We ran r2SCAN on a ScHf$_{2}$N$_{3}$(10-13) slab (P-3m1) and found that its work function Φ is 2.68 eV.

We ran r2SCAN on a Cu$_{2}$NiGe(012) slab (Pmmn) (nonmagnetic calculation) and found that its work function Φ is 4.80 eV.

We ran r2SCAN on the (105) surface of Ti3Mo2Tc2 (I4/mmm) and found that its work function Φ is 4.16 eV.

We ran r2SCAN on a ZrCu$_{2}$Zn(110) slab (Fm-3m) and found that its work function Φ is 4.00 eV.

When the (001) surface of ZrTl (Cmcm) is calculated with r2SCAN, the work function Φ is 4.04 eV.

We ran r²SCAN+rVV10 on a Pd$_{2}$Ag$_{4}$Sn(131) slab (Cmmm) and found that its work function Φ is 4.47 eV.

When a Zr$_{3}$SnC$_{2}$ MAX phase(10-10) slab is calculated with r2SCAN, the work function Φ is 3.61 eV.

We ran r2SCAN on a V$_{6}$WRu(114) slab (I4/mmm) and found that its work function Φ is 4.76 eV.

When an YMoN$_{2}$(112) slab (Pnma) is calculated with r2SCAN, the work function Φ is 3.84 eV.

When a Ca$_{2}$NiSi$_{3}$(111) slab (Fmmm) (nonmagnetic calculation) is calculated with r2SCAN, the work function Φ is 3.77 eV.

We ran r2SCAN on a NiPt$_{2}$Be$_{3}$(10-12) slab (P-3m1) and found that its work function Φ is 5.32 eV.

When a La$_{3}$RhC$_{4}$(103) slab (Immm) is calculated with r²SCAN+rVV10, the work function Φ is 2.44 eV.